{"formula": "TiSi", "sg": "#65", "xc": "AM05", "DOS within ~0.2 eV of E_F [states/eV per atom]": 0.533}
{"formula": "AgIn2", "sg": "#160", "case": "+1.5% uniaxial strain parallel to [11-20]", "xc": "rVV10", "remark": "doubtful: the cells may differ in a second way, such as a distortion that only some of them made, so their differences needn't come from the stated change", "DOS within ~0.2 eV of E_F [states/eV per atom]": 0.388}
{"formula": "Co3Ni4Ag", "sg": "#10", "xc": "GGA-PBE", "DOS within ~0.2 eV of E_F [states/eV per atom]": 1.300, "spin polarization P close to the Fermi level [%]": -76.33, "largest on-site spin moment [μB]": 1.855}
{"formula": "RhPt", "sg": "#123", "case": "(110) biaxial strain, ε = +1.6%", "xc": "PW91", "DOS within ~0.2 eV of E_F [states/eV per atom]": 1.775}
{"formula": "HfN", "sg": "#194", "xc": "SCAN", "DOS within ~0.2 eV of E_F [states/eV per atom]": 0.246}
{"formula": "Mn2PtNi", "sg": "#65", "xc": "GGA-PBE", "DOS within ~0.2 eV of E_F [states/eV per atom]": 0.590, "average Fermi velocity [10⁵ m/s]": 4.098, "spin polarization P close to the Fermi level [%]": -30.65, "largest on-site spin moment [μB]": 3.611}
{"formula": "IrCuAl2", "sg": "#67", "case": "(010) biaxial strain, ε = +2.4%", "xc": "GGA-PBE", "DOS within ~0.2 eV of E_F [states/eV per atom]": 0.095}
{"formula": "SrLa", "sg": "#65", "xc": "LDA", "DOS within ~0.2 eV of E_F [states/eV per atom]": 1.610, "average Fermi velocity [10⁵ m/s]": 2.438}
{"formula": "MoReS4", "case": "freestanding sheet, +1.5% equibiaxial in-plane strain", "xc": "r2SCAN+SOC", "DOS within ~0.2 eV of E_F [states/eV per atom]": 0.469}
{"formula": "β′-TaRu", "case": "Cmmm symmetry prior to relaxation", "xc": "TPSS", "DOS within ~0.2 eV of E_F [states/eV per atom]": 0.992, "average Fermi velocity [10⁵ m/s]": 4.960}
{"formula": "Pt3Ag", "sg": "#221", "xc": "r²SCAN", "remark": "doubtful", "DOS within ~0.2 eV of E_F [states/eV per atom]": 0.882}
{"formula": "TiNb4CN4", "sg": "#12", "case": "+2% uniaxial strain parallel to [100]", "xc": "GGA-PBEsol", "DOS within ~0.2 eV of E_F [states/eV per atom]": 0.422, "energy relative to the unstrained structure [meV atom⁻¹]": 4.284, "tension-positive uniaxial stress [GPa]": 6.601}
{"formula": "cubic perovskite LaTiO3", "xc": "r²SCAN", "DOS within ~0.2 eV of E_F [states/eV per atom]": 0.409}
{"formula": "Ir2Pt2GeSi3", "sg": "Pm", "xc": "LAK", "DOS within ~0.2 eV of E_F [states/eV per atom]": 0.124}
{"formula": "MnPtTe2", "sg": "Pmma", "case": "+2% uniaxial strain along [100], other dimensions held", "xc": "vdW-DF-cx", "DOS within ~0.2 eV of E_F [states/eV per atom]": 0.657, "spin polarization P close to the Fermi level [%]": -19.15, "largest on-site spin moment [μB]": 3.307}
{"formula": "TaWCSi", "sg": "#12", "xc": "GGA-PBE", "DOS within ~0.2 eV of E_F [states/eV per atom]": 0.401}